Ba₂Cu₂S₅U (No. 12), neutral point defect Cu_S (site 1 of 3), 30-atom cell
functional: hybrid DFT (HSE06)
computed gap between the highest occupied and lowest unoccupied levels: 0.259 eV
total magnetic moment per cell: 7 Bohr magnetons
largest single-site spin moment (m_max): 2.110 Bohr magnetons

Ga2PBi (I-42d)
functional: SCAN
remark: doubtful: it includes the strain energy of another functional's geometry
ΔH_f: -0.17 eV atom⁻¹

YFe2GeP (I4mm)
functional: WC
N(E) within ~0.4 eV of E_F: 0.670 states/eV per atom

La₂ScZn (No. 99)
functional: SOGGA
N(E) within ~0.4 eV of E_F: 1.290 states/eV per atom

InGa2P3 (P2), neutral P vacancy (next to 3 Ga and 1 In), 24-atom cell, from the pure elements
functional: r2SCAN+rVV10
formation energy E_f: 3.02 eV

Al₂ScSi (No. 119)
functional: DFT (r2SCAN)
atomic volume: 16.4 Å³/atom

Al₄Co₂Ir (No. 166), (0001) slab, 19.4 Å film
functional: r2SCAN+rVV10
specific surface energy: 2.13 J m-2

AuIr₂LuMg₃Y₂ (No. 38)
functional: DFT (r2SCAN)
crystal density: 8.963 g cm⁻³
average nearest-neighbor distance: 2.816 Å
a-axis lattice constant: 4.023 Å
lattice constant b: 12.64 Å
unit-cell edge length c: 7.337 Å
Y–neighbour distance averaged over the 11 closest atoms: 3.156 Å

fluorite NpO₂, (110) slab, 9.4 Å film
functional: hybrid DFT (HSE06)
EA: 1.70 eV

Al₅Co₄Pd (No. 123)
functional: MACE-MPA-0 (machine-learned potential)
remark: without LO-TO splitting
top zone-centre optical mode: 363 1/cm

Pb₄SSeTe₂ (No. 6), neutral point defect S_Se, 32-atom cell
functional: DFT (r2SCAN)
average outward movement of the atoms coordinating the defect site: -0.070 Å
maximum host-atom displacement Δr_max: 0.095 Å

Co3Pt3Ni2 (Immm)
functional: PET-OMat-S (machine-learned potential)
ΔH_f: -0.07 eV atom⁻¹

BPt₂Y (No. 153), point defect Co_Pt, 1 in 18
functional: hybrid DFT (HSE06)
remark: doubtful: it includes the strain energy of another functional's geometry
ΔE_sub: 2.39 eV

Au₃Nb₁₃ (No. 38), neutral point defect V_Au (next to 3 Au and 11 Nb), 32-atom cell, Nb-rich
functional: r2SCAN+SOC
remark: doubtful: it includes the strain energy of another functional's geometry
formation energy E_f: 2.24 eV

Hf₃S₅Se₃Ti, neutral point defect V_Hf (site 2 of 3) in a sheet, 36-atom cell
functional: DFT-PBEsol
computed max. energy gap near E_F: 0.573 eV
computed gap between the highest occupied and lowest unoccupied levels: 0.573 eV

Cu₃Ga₄GeSr₂ (No. 115), point defect Si_Ga (site 1 of 3), 12.5% Si
functional: DFT-PBEsol
N(E) within ~0.4 eV of E_F: 0.391 states/eV per atom

In₂PdSn₄Sr₂ (No. 139), (101) slab, 5.7 Å film
functional: DFT (r2SCAN)
average nearest-neighbor distance: 2.884 Å
film thickness measured between the outermost atomic centers: 3.717 Å
minimum interatomic distance: 2.648 Å

Al₃As₂GaN₂ (No. 6)
functional: DFT (r2SCAN)
a-axis lattice constant: 5.752 Å
lattice constant b: 3.564 Å
unit-cell edge length c: 6.164 Å

Ru3Te8 (R-3), neutral Ru vacancy, 33-atom cell, Ru-rich
functional: SevenNet-0 (machine-learned potential)
formation energy E_f: 1.01 eV

Mo₅Ta₄W (No. 123), (110) slab, 4.5 Å film
functional: MACE-MPA-0 (machine-learned potential)
specific surface energy: 2.61 J m-2

CuP₂Zr (No. 129), (100) slab, 7.1 Å film
functional: DFT-PBEsol
work function: 4.58 eV

InNi₂Pu₂ (No. 127), (100) slab, 3.5 Å film
functional: hybrid DFT (HSE06)
remark: not the ground state; doubtful: it includes the strain energy of another functional's geometry
specific surface energy: 1.04 J m-2

CSi₃Sn (No. 8)
functional: r2SCAN-L
computed band gap E_g: 0.00 eV

AuCu₆Sn₅ (No. 187), neutral point defect V_Cu (site 3 of 3), 36-atom cell
functional: hybrid DFT (HSE06)
N(E) within ~0.4 eV of E_F: 0.298 states/eV per atom

Ga₂MoTi₂ (No. 127)
functional: DFT-PBEsol
N(E) within ~0.2 eV of E_F: 0.657 states/eV per atom

HfIr₂Y (No. 123)
functional: GAM
N(E) within ~0.4 eV of E_F: 0.624 states/eV per atom

TaNiCu (P-6m2)
functional: DFT-PBEsol
computed band gap E_g: 0.00 eV

AlFe₂Zn (No. 119), (100) slab, 5.4 Å film
functional: r2SCAN+rVV10
remark: doubtful
spin polarization ratio near the Fermi energy: -34.72 %

NbSi₂Ta₂ (No. 127), point defect Mn_Nb, 1 in 6
functional: DFT-PBEsol
N(E) within ~0.4 eV of E_F: 0.532 states/eV per atom
spin polarization ratio near the Fermi energy: -4.12 %
total magnetic moment per cell: 3.059 Bohr magnetons
largest single-site spin moment (m_max): 2.732 Bohr magnetons

Ga₃Se₄Te₂Tl₃ (No. 8)
functional: r2SCAN+D4
remark: doubtful: it includes the strain energy of another functional's geometry
ΔH_f: -0.39 eV atom⁻¹

MoSiTi (No. 189)
functional: DFT-PBEsol
ΔH_f: -0.63 eV atom⁻¹

OsCl4 (Cmmm), neutral Cl vacancy (1-fold site), 30-atom cell
functional: HSE06+D3(BJ)
remark: doubtful
computed max. energy gap near E_F: 1.126 eV